At the r2SCAN+SOC level, a (11-20)-oriented Ti2Ir3Sn2 surface (No. 160) (11.0 Å thick film) shows a density of states within about 0.2 eV of the Fermi level of 0.351 states/eV per atom.

According to SevenNet-0 (machine-learned potential), Al substituting for Si in Ge8SiC (Imm2) (1 in 5) (remark: doubtful: it relaxed to a cell whose proportions differ from the given one's by over 8%) has a substitution energy of 0.10 eV.

At the PET-OMat-S (machine-learned potential) level, Hf2PdNi3Al2 (No. 156) shows a shear modulus (Hill average) of 60.15 GPa, a Young's modulus (Hill average) of 159.2 GPa, an elastic constant C11 of 235.6 GPa, an elastic constant C12 of 115.6 GPa, an elastic constant C13 of 100.8 GPa and an elastic constant C33 of 244.0 GPa.

According to DFT-HSE06, a (10-10) surface slab of Sc3Ga (slab thickness of about 11 Å) has a density of states within about 0.2 eV of the Fermi level of 0.908 states/eV per atom.